Computed values

## In5ScN6 (P31m)
evGW@r²SCAN results
calculated Eg (direct): 1.312 eV

## CaMgAsCl (R-3m, No. 166)
HSE06+D3(BJ) results
calculated Eg (direct): 3.379 eV
hole effective mass mh* harmonically averaged over directions: 0.508 m0

## InPS3Se (P1, No. 1)
PBEsol+D3(BJ) results
calculated Eg (direct): 2.162 eV

## gallium sesquisulfide (Pbcn, No. 60)
GW (G₀W₀@r²SCAN) results
calculated Eg (direct): 1.885 eV
experiment: Ga2S3 (Cc): band gap 3.2 eV

## SrSnHgO2Br2 (Cm, No. 8)
hybrid DFT (HSE06) results
calculated Eg (direct): 3.298 eV

## PdSiS4 (C2/m, No. 12)
HSE06+D3(BJ) results
calculated Eg (direct): 1.529 eV

## silver lanthanum molybdate (I-4, No. 82)
DFT (LDA) results
calculated Eg (direct): 2.437 eV

## BaSr2Zr3O9 (P4/mmm, No. 123)
hybrid DFT (HSE06) results
calculated Eg (direct): 5.175 eV

## KNa2MgH5 (Immm, No. 71)
PBE0-1/3 results
calculated Eg (direct): 5.793 eV

## In3YSb2Se6 (Cm, No. 8)
rMS-RPBEl results
calculated Eg (direct): 1.079 eV

## NaZnSH (R-3m, No. 166)
hybrid DFT (HSE06) results
calculated Eg (direct): 3.924 eV

## ScInAl2N4 (P2/m, No. 10)
WC results
calculated Eg (direct): 1.917 eV

## RbCa2Cl5 (Immm, No. 71), +1.2% [010]/[100] shear strain
DD-r²SCANH+SOC results
calculated Eg (direct): 8.069 eV

## AlB2PAs2 (Imm2, No. 44), ε = +3.6% along [010], all other strain components zero
hybrid DFT (HSE06) results
calculated Eg (direct): 1.807 eV
elastic strain energy: 15.61 meV per atom
applied uniaxial stress (σ > 0 for tension): 8.648 GPa

## SrMgSe2 (R3m, No. 160), in the CaMgSe2 lattice
HSE12s results
calculated Eg (direct): 3.388 eV

## Cs2Al2P2S (C2/m), +1% biaxial strain in the (001) plane
HSE12s+SOC results
calculated Eg (direct): 2.817 eV
elastic strain energy: 1.411 meV per atom
average of the two in-plane principal stresses (tension taken as positive): 0.796 GPa

## BeHg2Zn2Se5 (I-4m2)
DFT (PBEsol) results
calculated Eg (direct): 0.388 eV

## AlInSi2S6 (Cm, No. 8), +2.4% uniaxial deformation along [100]
HSE06+D3(BJ) results
calculated Eg (direct): 2.472 eV
elastic strain energy: 1.479 meV per atom
applied uniaxial stress (σ > 0 for tension): 0.922 GPa

## BiAlSe3 (R3m, No. 160)
r²SCAN+D3(BJ) results
calculated Eg (direct): 1.253 eV

## KAg3TiSe4 (P-43m, No. 215)
DD-r²SCANH results
calculated Eg (direct): 3.266 eV

## CsBaSb (P4/nmm, No. 129)
hybrid DFT (HSE06) results
calculated Eg (direct): 1.572 eV

## Ge2N2O (Cmc2_1, No. 36), +1.6% (001) biaxial strain
DD-RSH-CAM results
calculated Eg (direct): 5.613 eV

## Al4NP2As (Pmm2, No. 25), -1% uniaxial deformation along [001]
DFT (r2SCAN) results
calculated Eg (direct): 1.285 eV

## In3Ga2P2Sb3 (C2, No. 5)
B1WC results
calculated Eg (direct): 0.806 eV

## monoclinic indium monoselenide (C2/m, No. 12)
r²SCAN50 results
calculated Eg (direct): 4.098 eV
experiment: InSe (rhombohedral, R3m): smallest direct gap 1.35 eV

## Mg2PbSiSb4 (I-4, No. 82), -1.6% (001) biaxial strain
optB88-vdW results
remark: doubtful: the gap is so narrow that the bands may be crossed or inverted
calculated Eg (direct): 0.113 eV

## Cd4HgSSe4 (R3m)
hybrid DFT (HSE06) results
calculated Eg (direct): 0.952 eV

## InB3N4 (P-43m)
HSE06@PBE results
calculated Eg (direct): 4.696 eV

## Mg2CdZnSe4 (R3m, No. 160)
hybrid DFT (HSE06) results
calculated Eg (direct): 2.305 eV

## KTlI2 (R3m), +4.5% uniaxial strain along [11-20]
hybrid DFT (HSE06) results
calculated Eg (direct): 3.583 eV
elastic strain energy: 2.894 meV per atom
applied uniaxial stress (σ > 0 for tension): 0.449 GPa

## NaAsTe2 (R3m, No. 160)
DFT (PBEsol) results
calculated Eg (direct): 1.142 eV

## Al7P3Bi2Sb2 (R3m, No. 160)
HISS results
calculated Eg (direct): 0.700 eV